{"formula": "second transition state in the aqueous oxidation of the Ge-Si bond of GeF3-SiH3 (a cluster model of SiGe) by HO2⁻", "case": "3 further explicit waters, etchant at 1 mol/L, multistep oxidation; at this point: Ge-O forms and O-O breaks", "xc": "B3LYP-D4/C-PCM", "germanium–silicon separation along the bond to the leaving group [Å]": 4.484, "absolute value of the imaginary frequency [cm^-1]": 451, "incipient Ge–O bond length [Å]": 2.204, "angle between the incoming and leaving groups at the reaction center [deg]": 23}
{"formula": "gaseous Ge(SiCl3)Cl3", "xc": "PBE0-D3(BJ)", "Ge-L bond length (L bound through Si) [Å]": 2.379, "Ge-L bond length (L bound through Cl) [Å]": 2.132, "intrinsic atomic orbital charge on the central Ge [e]": 0.74, "q(Ge) of the central atom from Bader analysis [e]": 1.34}
{"formula": "1st TS for Ge-Si cleavage with OH⁻(aq) as the etching species and the Ge(GeH3)(SiH3)(OH)-SiH3 cluster standing in for SiGe", "case": "3 further explicit waters, etchant at 1 mol/L, associative path; at this point: Ge-O forms and H transfer", "xc": "B3LYP-D4/C-PCM", "germanium–silicon separation along the bond to the leaving group [Å]": 2.392, "absolute value of the imaginary frequency [cm^-1]": 753, "incipient Ge–O bond length [Å]": 2.743, "angle between the incoming and leaving groups at the reaction center [deg]": 73}
{"formula": "the intermediate in the aqueous oxidation of the Ge-Si bond of GeH2(OH)-SiH3 (a cluster model of SiGe) by HO2⁻", "case": "3 further explicit waters, etchant at 1 mol/L, multistep oxidation; at this point: with the bond whole", "xc": "B3LYP-D4/C-PCM", "germanium–silicon separation along the bond to the leaving group [Å]": 2.401}